When Na2CN2 (100) [C2/m, no. 12] (7.1 Å film) is calculated with sX-LDA, the electron affinity χ is 2.0 eV.

When Ba2GeNAs (010) [P21/m, no. 11] (6.3 Å film) is calculated with HSE12, the electron affinity χ is 2.2 eV.

We ran DFT-HSE06 on CdAlSbS (11-20) [R3m, no. 160] (10.6 Å film) and found that its electron affinity χ is 3.7 eV.

When a two-dimensional (2D) nanosheet of Sb2AsS2 is calculated with DFT-r2SCAN, the electron affinity χ is 3.4 eV.

We ran DFT-r2SCAN on a thin film exposing the (010) face of BiSb3Te6 (about 8 Å thick (on the ordered crystal's own axes), with Se for the outermost Te) and found that its electron affinity χ is 4.3 eV.

When LuNbO4 (001) [C2/m, no. 12] (13.5 Å film) is calculated with DFT-PBEsol, the electron affinity χ is 4.3 eV.

When a two-dimensional (2D) nanosheet of HgPtCl6 [C2/m, no. 12] (1 layer) is calculated with SCAN+rVV10, the electron affinity χ is 5.4 eV.

When a two-dimensional (2D) nanosheet of PbI2 [P3m1, no. 156] (2 layers) is calculated with MGGAC, the electron affinity χ is 3.5 eV.